First-principles data

zinc-blende silicon carbide, Re at the C position
functional: DD-RSH-CAM
minimum Re–Si interatomic distance in charge state 0: 2.19 Å
Δr(Re) from the lattice site, q = 0: 1.03 Å

zinc-blende GeSi, Re at the Ge position
functional: DD-RSH-CAM
minimum Re–Si interatomic distance in charge state 0: 2.35 Å
Δr(Re) from the lattice site, q = 0: 0.10 Å